DFT results

Calculations on NaLiZnTe2 in P3m1, #156 with PBEsol yield an average electron effective mass of 0.11 mₑ.

With r2SCAN+rVV10, we obtain for the (010) face of LaScNiS3 in P2_1/m, #11 (film thickness 9.3 Å) a γ_surf of 1.21 J/m².

Calculations on ordered RbKAgAs0.75P0.25 in Cm, #8 with r2SCAN yield a calculated energy band gap of 1.47 eV.

With r2SCAN+SOC, we obtain for the (10-10) face of BaZn in P6_3/mmc, #194 (film thickness 12.0 Å) a calculated energy band gap of 0.00 eV.

With LDA, we obtain for the (100) face of KAuCl2 in C2/m, #12 (film thickness 16.3 Å) an E_vac − E_CBM of 3.24 eV.

Calculations on a free-standing 2D crystal of TaSn2S6 in C2/m, #12 (1L) with r2SCAN+D3(BJ) yield a heat of formation of -0.70 eV/atom.

Calculations on a neutral Hf monovacancy (site 4 of 4) in ordered Hf1.25Zr0.25Ti0.5N in P1, #1 (36 atoms per supercell) with vdW-DF3-opt1 yield a density of states within about 0.4 eV of the Fermi energy of 0.555 states/eV per atom.

With v2-sregTM, we obtain for C15 ZrCo2 a density of states within about 0.4 eV of the Fermi energy of 1.252 states/eV per atom.

With LDA, we obtain for the (001) face of TaPt2 in I4/mmm, #139 (film thickness 8.4 Å) a γ_surf of 2.76 J/m².

Calculations on a neutral Sr vacancy in SrYGa in P4/nmm (24-atom cell) with HSE06 yield a density of states within about 0.4 eV of the Fermi energy of 0.661 states/eV per atom.

With HSE06, we obtain for a neutral Au vacancy in ScAu4 in C2/m (30-atom cell) (remark: doubtful: the average over energy may be far from the value at the Fermi level itself, and can even change the other way) a density of states within about 0.4 eV of the Fermi energy of 0.268 states/eV per atom.

Calculations on the (110) face of YSc2Ir3 in P4/mmm, #123 (film thickness 9.1 Å) with PBEsol yield a density of states within about 0.2 eV of the Fermi energy of 0.562 states/eV per atom.

With EAM (force field), we obtain for Pt4CuAl3 in Fmmm, #69 (remark: doubtful: it relaxed to a cell whose proportions differ from the given one's by over 8%) a polycrystalline shear modulus in the Voigt-Reuss-Hill approximation of 55.84 GPa, a polycrystalline Young's modulus (Hill) of 152.8 GPa, an elastic modulus C11 of 258.9 GPa, an elastic modulus C12 of 177.4 GPa, an elastic modulus C13 of 166.5 GPa and an elastic modulus C33 of 218.1 GPa.

With HSE06+D3, we obtain for Ga2Te5 in Cmc2_1, #36 a mean atomic volume of 32.7 Å3/atom.

With r2SCAN, we obtain for the (110) face of VRhSb in F-43m, #216 (film thickness 4.2 Å) a density of states within about 0.2 eV of the Fermi energy of 0.918 states/eV per atom, a spin polarization P close to the Fermi level of 32.74 % and a largest single-site spin moment (m_max) of 1.766 Bohr magnetons.

Calculations on the (100) face of K2S3 in Cmc2_1, #36 (film thickness 7.2 Å) with PBEsol yield a γ_surf of 0.27 J/m².

Calculations on a neutral In monovacancy (site 2 of 2) in In3BiTe4 in I4/mmm, #139 (32 atoms per supercell) with r2SCAN yield an average outward movement of the atoms coordinating the defect site of 0.082 Å and a maximum host-atom displacement Δr_max of 0.127 Å.

Calculations on TiRh2Co in C2/m, #12 with PBEsol+DMFT yield a long-time d-shell moment in the paramagnet (maximum over sites) of 0.489 Bohr magnetons, a largest equal-time local magnetic moment of any d shell of 1.573 Bohr magnetons and an effective mass enhancement of 1.478.

With HISS, we obtain for the (100) surface of K2PdTe2 in Immm (10.0 Å film) a work function of 3.51 eV.

Calculations on a (110)-oriented slab of SrCa2Al (about 8 Å thick, orientation given in the ordered crystal's axes, with scandium in place of the outermost calcium) with HSE06 yield a calculated energy band gap of 0.00 eV.

Calculations on PbAlO3 in Pm-3m, #221 with r2SCAN yield a mean atomic volume of 10.7 Å3/atom.

Calculations on an In-for-Si substitution (4-fold site) in La2Pt4AlSi3 in C222, #21 (sublattice concentration 1/9) with r2SCAN yield a ΔE_sub of 0.64 eV.

With r2SCAN+D3(BJ), we obtain for a free-standing 2D crystal of ZrSHBr in R3m, #160 (4 ML) a vertical height h between the lowest and highest atoms of 23.51 Å and an average layer-to-layer distance of 6.662 Å.

Calculations on ordered Hf0.6Ti0.4N in I4/mmm, #139 with r2SCAN yield a density of states within about 0.2 eV of the Fermi energy of 0.391 states/eV per atom.

Calculations on Ti3VPd8 in C2/m, #12 with HSE06 (remark: doubtful: it includes the strain energy of another functional's geometry) yield a heat of formation of -0.70 eV/atom.

Calculations on Ge substituting for Al in CaAl2B2O7 in R32 (1 in 8) with r2SCAN (remark: doubtful: the cell isn't fully relaxed) yield a ΔE_sub of 6.51 eV.

With HSE06, we obtain for a Cu-for-Nb substitution in anti-NiAs-type NbN (sublattice concentration 1/18) a density of states within about 0.4 eV of the Fermi energy of 0.165 states/eV per atom.

Experiment gives MgCN2 (R-3m) a formation enthalpy of -61 kcal/mol (298 K). With r2SCAN+rVV10, we obtain for MgCN2 in P63/mmc a heat of formation of -0.81 eV/atom.

With TM, we obtain for the (110) face of In2GaTe3 in I4/mmm, #139 (film thickness 12.1 Å) (remark: doubtful: it includes the strain energy of another functional's geometry) a γ_surf of 0.28 J/m².

Calculations on Ba2SrSn2Sb4 in C2/m, #12 with PBEsol yield a density of states within about 0.2 eV of the Fermi energy of 0.346 states/eV per atom.

Calculations on Rh5CuAl6 in Immm, #71 with r2SCAN+rVV10+SOC yield a density of states within about 0.4 eV of the Fermi energy of 0.325 states/eV per atom.

With MACE-MPA-0 (machine-learned potential), we obtain for Lu2O2Se in P6_3/mmc, #194 a mean atomic volume of 16.1 Å3/atom.